NiCuAl2 [Cm], (010) surface, t_film = 4.4 Å / r2SCAN meta-GGA (remark: doubtful) / density of states within about 0.2 eV of the Fermi level 0.424 states/eV per atom
BiSbSeTe2, 2D form / DFT (PBEsol) / ionization energy 5.14 eV
MgCdTe2 [P3m1], (11-20) surface, 6.9 Å film / DFT (PBEsol) / electron affinity 3.46 eV
NbWS4 [P-3m1], In substituting for W, 16.7% In / DFT-LDA (remark: doubtful) / density of states within about 0.4 eV of the Fermi level 0.460 states/eV per atom